DFT results

Q: What does r2SCAN meta-GGA give for AgAuZn2 (Fm-3m)?
A: The B0 is 124 GPa.

Q: What does r²SCAN+rVV10 give for the (221) facet of Zr₄Ni₄Ge₃Si (P4̄3m) (no spin) (remark: may be polar)?
A: The surface energy σ is 2.54 J/m^2.

Q: What does r2SCAN meta-GGA give for NiTi₄Te₈ (P3m1)?
A: The ρ_calc is 6.25 g/cm^3, the formation energy with respect to competing phases is 43 meV/atom, the E_coh per atom is 3.93 eV/atom and the electronic density of states at the Fermi level N(EF) is 0.34 per eV per atom.

Task: estimate the r²SCAN+D4 result for TiGeTe₄ (Cmc2₁).
Answer: B0 27 GPa

Q: What does r²SCAN+rVV10 give for Cs₂Ba₅S₂ (P3̄m1)?
A: The formation energy is -1.02 eV/atom.

Q: What does r²SCAN+rVV10 give for AgGe3Te4 (Pm)?
A: The formation energy is -0.04 eV/atom.

Q: What does r²SCAN+rVV10 give for Na₃ScCl₆ (P6₃/mcm)?
A: The ρ_calc is 2.22 g/cm^3, the formation energy with respect to competing phases is 36 meV/atom and the E_coh per atom is 3.81 eV/atom.

Task: estimate the r2SCAN meta-GGA result for Mg₂PBr (R3̄m).
Answer: volume per atom 21.6 Å^3/atom

Task: estimate the r²SCAN+rVV10 result for Ba5Bi3 (P63/mcm).
Answer: ρ_calc 6.18 g/cm^3, formation energy with respect to competing phases -42 meV/atom and E_coh per atom 3.50 eV/atom
When Ba5Bi3 (P63/mcm) is measured, the density is 6.31 g/cm³ (Mn5Si3 type, X-ray diffraction).

Task: estimate the r²SCAN, against HSE06's band edges result for an interstitial H atom in ZnScGaO₄ (P2/m).
Answer: donor level below the CBM 0.51 eV, EA − EV 3.75 eV, ionization energy of the deepest defect level, measured from the nearer band edge 0.51 eV and formation energy of H_i⁺ at the VBM relative to H₂ gas -1.44 eV

Q: What does r²SCAN+rVV10 give for Cd₂BeSe₃ (Cmc2₁)?
A: The ρ_calc is 5.45 g/cm^3, the formation energy with respect to competing phases is 14 meV/atom and the E_coh per atom is 3.23 eV/atom.

Task: estimate the the study of a defect (r²SCAN, against HSE06's band edges, with one trapped carrier's self-interaction removed) result for interstitial Cu in AlSiCN (Pmn21).
Answer: defect formation energy at mid-gap under the most favorable growth conditions 5.19 eV and E_f(Cu_i) at EF = E_VBM + Eg/2 with μ_Cu at its elemental value 5.19 eV